First-principles data

In2Al4As3P3 (P3m1), -1.5% biaxial strain in the (0001) plane
functional: r2SCAN
m_e*: 0.33 m_0

lithium thallium niobium oxide Li2TlNbO4 (I-42m, no. 121)
functional: r2SCAN
m_e*: 0.60 m_0